- MoRh4Pt4 (I4/mmm), (100) surface, 16.3 Å film: DFT-LDA work function 5.47 eV
- intermetallic MnCo5Zn2 (#139), (100) surface plane, 10.0-Å-thick slab: HSE (remark: doubtful) work function 4.50 eV
- intermetallic Ag4Cu (#47), (110) surface plane, 4.5-Å-thick slab: HSE work function 4.54 eV
- intermetallic SrMgAg, (100) film, about 9 Å thick, orientation given in the ordered crystal's axes, with copper in place of the outermost silver: HSE work function 2.93 eV
- intermetallic HfAgZn, (100) film, film thickness ~8 Å, plane indexed on the ordered lattice: r²SCAN work function 3.83 eV
- SrLaTeSe (#160), (11-20) surface plane, 11.0-Å-thick slab: GGA-PBEsol work function 2.49 eV
- intermetallic WFe5Al4 (#123), (101) surface plane, 11.3-Å-thick slab: r²SCAN work function 4.24 eV
- Y6AlTe2 (P-62m), (10-10) surface, 21.3 Å film: r²SCAN work function 3.10 eV
- intermetallic CaAu2AgAl2 (#164), (11-20) surface plane, 4.4-Å-thick slab: GGA-PBEsol work function 4.14 eV
- LaIr2GeSi (#107), (100) surface plane, 12.4-Å-thick slab: r²SCAN+SOC work function 4.17 eV
- intermetallic W6Ni7 (#166), (10-11) surface plane, 4.0-Å-thick slab: GGA-PBEsol work function 4.66 eV
- eta-AuSn4 (#68), (001) surface plane, 9.8-Å-thick slab: optB88-vdW work function 4.45 eV
- intermetallic IrRh (#59), (100) surface plane, 12.1-Å-thick slab: GGA-PBEsol work function 4.86 eV
- NiSeS (#198), (001) surface plane, 14.2-Å-thick slab: DFT-LDA work function 4.99 eV
- Ag5Cu (Amm2), (010) surface, 4.2 Å film: HSE12 work function 4.16 eV
- Mn2Pd3Au6 (C2/m), (001) surface, 9.8 Å film: PBEsol+SOC work function 5.00 eV
- intermetallic Ca5Zn4Ga (#123), (101) surface plane, 3.5-Å-thick slab: r²SCAN+SOC work function 3.07 eV
- intermetallic MoIr (#123), (110) surface plane, 7.7-Å-thick slab: r²SCAN work function 4.71 eV
- AuBiTe, (001) film, about 10 Å thick (on the ordered crystal's own axes), with As for the outermost Bi: r²SCAN work function 5.01 eV
- zirconium platinum germanide (Zr2PtGe), (010) film, about 8 Å thick, orientation given in the ordered crystal's axes, with palladium in place of the outermost platinum: GGA-PBEsol work function 3.81 eV
- NaTaOCl4, neutral Na vacancy in a sheet, 28-atom cell: SCAN work function 8.19 eV
- intermetallic LaZnAl (#44), (100) surface plane, 6.9-Å-thick slab: HSEsol+SOC work function 3.39 eV
- intermetallic Sc4InAl, (11-20) film, roughly 7 Å in thickness, outermost Al sites occupied by Ga: GGA-PBEsol work function 3.83 eV
- intermetallic Co2AgCu (#139), (100) surface plane, 7.1-Å-thick slab: r²SCAN work function 4.23 eV